We ran r2SCAN on monoclinic NiCo2Fe9Mn3 (Cm, no. 8) (remark: doubtful) and found that its mean atomic volume is 12.3 Å3/atom.
When the (100) surface of tetragonal ordered MgSn0.5Si0.5P2 (I-4, no. 82) (14.5 Å film) is calculated with r2SCAN, the electron affinity is 3.72 eV.